Computed values

Formula; Case; Functional; Remark; ΔBE(O 1s) relative to the O mean in the defect-free film [eV]
am-InGaZnO₄; "O atom (neighbours Zn at 1.94 Å (which has 4 O), In at 2.07 Å (6 O), In at 2.18 Å (6 O), In at 2.34 Å (6 O); 3.59 Å from the defect) at an O vacancy (charge +2; the missing O was bonded to 2 Ga and 1 Zn; nearest metals Zn at 1.9 Å, Ga at 2.1 Å, Ga at 2.7 Å, In at 3.6 Å and Ga at 3.8 Å)"; HSE06 ΔSCF on r2SCAN geometries; "not checked against measurements; a learned potential made the glass; includes a lasting rearrangement of the glass; without the cell's charged background, about 0.2 eV higher per unit of positive charge"; -0.64